Computed values

We ran DFT-r2SCAN on CaO6Sc2Zr (R3, #146) (remark: signs depend on the cell's orientation) and found that its ionic contribution to the Pockels coefficient r33 is 1.75 pm/V, its ionic contribution to the Pockels coefficient r11 is -1.77 pm/V, its ionic contribution to the Pockels coefficient r51 is -1.13 pm/V, its ionic contribution to the Pockels coefficient r22 is -0.67 pm/V, its ionic contribution to the Pockels coefficient r13 is -0.14 pm/V and its ionic contribution to the Pockels coefficient r41 is -0.29 pm/V.

We ran DFT-r2SCAN on CaH6IrNa (F-43m, #216) (remark: signs depend on the cell's orientation) and found that its ionic contribution to the Pockels coefficient r41 is 1.93 pm/V.